First-principles data

At the r²SCAN level, an O vacancy with added 2 F near the interface of HfO2/SiO2 on Si(001) (model 2) (0.0 Å into the Si from interface 1, the upper (001) face of Si against SiO2) (remark: one site in one model; a metastable level in HSE06; the same calculation in HSE06 missed its lab check) shows a transition level above valence band of Si (+2/+1) of 0.11 eV. According to r²SCAN, S-for-Si substitution near the SiO₂/Si(001) interface (located in Si, interface 1 at a distance of 4.0 Å) (remark: one site in one model; the same calculation in HSE06 missed its lab check) has a transition level above valence band of Si (+1/0) of 0.67 eV. At the HISS level, P on Si's site with added H near the interface of HfO2 on Si(001) (0.4 Å into the Si from interface 1, the upper (001) face of Si against HfO2) (remark: one site in one model; includes a wider rearrangement of the stack; the same calculation in HSE06 missed its lab check) shows a transition level above valence band of Si (0/-2) of 0.99 eV.